First-principles data

r²SCAN with HSE06 band edges run on BaPr2Sc2O7 in P4_2/mnm, No. 136, Pr-site Zr (Zr(Pr)) finished: number of unpaired electrons outside 4f shells in charge state +1 = 0.00, number of unpaired electrons outside 4f shells in charge state 0 = 1, number of unpaired electrons outside 4f shells in charge state -1 = 0.00
r²SCAN+U run on βII-Li2FeSiO4, (110) face, terminated by Fe over O, from the bulk band edges finished: electron affinity (EA) = 1.4 eV
DFT-r2SCAN run on LaB2C2 in P4/mbm, No. 127, (101) face, terminated by a half-occupied layer of La over BC finished: surface energy σ = 1.7 J/m²
r²SCAN+rVV10 with HSE06 band edges run on SrZn2Sb2 in P-3m1, C on Sb's site, in the growth that favours it most finished: formation energy (charge 0, Fermi level at VBM) = 3.01 eV, formation energy (charge -1, Fermi level at VBM) = 3.03 eV
r²SCAN+rVV10 run on MgAu2HF11 in P2_1/c, No. 14 finished: depth of the monolayer conduction band minimum below the vacuum level = 7.34 eV, vertical distance between the top and bottom atoms of a layer = 9.01 Å, stacking period per layer in the parent crystal = 7.67 Å, min. interlayer contact length = 1.43 Å
DD-RSH-CAM run on CsNaTe in P4/nmm, No. 129, Te monovacancy (V(Te)) (remark: further charges may be stable) finished: (+2/+1) thermodynamic transition level above the valence band edge = 1.65 eV, (+2/+1) thermodynamic transition level below the conduction band edge = 2.17 eV, (+1/0) thermodynamic transition level above the valence band edge = 2.63 eV, (+1/0) thermodynamic transition level below the conduction band edge = 1.19 eV
r²SCAN with HSE06 band edges run on hexagonal Mg3BN3, Mg-site Al (Al(Mg)), Wyckoff 2b, (x, y, z) = (0, 0, 0.25) finished: (+1/0) thermodynamic transition level below the conduction band edge = 0.07 eV
DFT-HSE06 run on devitrite (Na2Ca3Si6O16), interstitial H (H(i)) finished: (+1/-1) thermodynamic transition level above the valence band edge = 3.91 eV, (+1/-1) thermodynamic transition level below the conduction band edge = 2.18 eV
r²SCAN with HSE06 band edges run on Bi2ScGaO6 in P21/c, O vacancy, site 4e at 0.15 0.19 0.45, in the growth that favours it most (remark: further charges may be stable) finished: formation energy ΔE_f with the Fermi level at the center of the bandgap = 1.35 eV
DFT-HSE06 run on YZr4O9 in P1, No. 1, (10-1) face, terminated by 2 O over 2 O and Zr, from the bulk band edges finished: ionization potential (IP) = 3.6 eV
DFT-r2SCAN run on InF2 in C2/c, No. 15, (111) face, terminated by F over F finished: surface energy σ = 0.4 J/m²
r²SCAN+rVV10 run on Zr2PS2 in R-3m, No. 166 finished: strain ε of the layer when freed from the bulk = 0.0 %, stacking period per layer in the parent crystal = 8.94 Å, min. interlayer contact length = 3.62 Å
DFT-HSE06 run on MgO, interstitial As diffusion, +3 charge state finished: E_mig for 3D diffusion = 1.90 eV
DFT-r2SCAN run on quartz (SiO2) in P3_221, No. 154, F–Hf defect pair (F(O)–Hf(Si)) finished: (+1/-1) thermodynamic transition level above the valence band edge = 4.30 eV
r²SCAN+rVV10 run on C13H14Cl2N2Pb in P2_1/m, No. 11, (10-1) face, terminated by Pb over 2 H finished: outward relaxation of surface Pb atoms relative to the slab center = 0.03 Å
r²SCAN+rVV10 with HSE06 band edges run on antiperovskite Sr3SnO, Sn antisite on the O site (Sn(O)), at the defect's most favorable μ limit (remark: further charges may be stable) finished: formation energy (charge +2, Fermi level at VBM) = 4.76 eV, formation energy (charge -1, Fermi level at VBM) = 4.46 eV, formation energy (charge -2, Fermi level at VBM) = 4.82 eV
DFT-r2SCAN run on IrSiSe in P2_1/c, No. 14, (001) face, terminated by Se over Si, from the bulk band edges finished: electron affinity (EA) = 4.3 eV
DFT-r2SCAN run on LaMnSi2 in Cmcm, dilute V solute (remark: it replaces Mn) finished: enthalpy of solution at saturation = 0.21 eV, volume change = 0.6 Å³ per solute atom, impurity moment μ_imp = 1.9 μB
DFT-r2SCAN run on AuCd-type NbPt, (100) face, terminated by NbPt over NbPt finished: outward relaxation of surface Nb atoms relative to the slab center = -0.10 Å, outward relaxation of surface Pt atoms relative to the slab center = -0.01 Å
DFT-HSE06 run on Ag3BiO3 in I4_1, No. 80, O-site N (N(O)), Wyckoff 8b, (x, y, z) = (0.04, 0.91, 0.66) (remark: further charges may be stable) finished: (0/-1) thermodynamic transition level above the valence band edge = 0.94 eV, (0/-1) thermodynamic transition level below the conduction band edge = 1.68 eV
r²SCAN+U run on Ca(V0.25Sc0.75)2O4 in P2_1/c, No. 14, random mixed crystal finished: enthalpy of formation = -3.5 eV per atom
DFT-r2SCAN run on β-BiNbO4, (011) face, terminated by O over O and O finished: outward relaxation of surface O atoms relative to the slab center = 0.33 Å
DFT-r2SCAN run on TaW in Imma, No. 74, (011) face, terminated by Ta over W finished: WF = 3.7 eV
r²SCAN+U run on FeTaO4 in P2/c, No. 13, (010) face, terminated by 2 O over Fe, from the bulk band edges finished: electron affinity (EA) = 4.7 eV